* Sr3LaTi4O12 [Im-3], (110) surface: r2SCAN surface formation energy 1.4 J/m2
* Ni8Co3Mn3O16 [C2/m]: r2SCAN+U mean atomic volume 10 Å³ per atom
* Si9O17 [P3_1]: r2SCAN formation energy from the elements -2.9 eV/atom
* Sc2AgZn [Fm-3m]: r2SCAN density 5.67 g/cm^3, signed distance to the hull of all other phases (positive above) 13 meV/atom, cohesive energy 3.42 eV/atom, density of states at the Fermi level 0.71 per eV per atom
* Na2HgTe [Fm-3m]: r2SCAN+rVV10 magnetization M 0.0 Bohr magnetons per atom
* SiI2 [Pnma]: HISS calculated HISS band gap 2.06 eV, calculated Eg^dir − Eg (HISS) 0.09 eV
* Na5Al32Ge4 [P4mm]: r2SCAN+rVV10 mean atomic volume 18 Å³ per atom
* LuY4Co4Al3 (031) [Pmc2_1]: r2SCAN surface formation energy 1.3 J/m2